Calculated properties

r2SCAN+rVV10 predicts that a SrNb4O6(001) [P4/mmm]/indium monoselenide (0001) [R3m] stack has a minimum distance across the interface d_min of 3.00 Å and an interface dipole (ID) of -2.48 eV.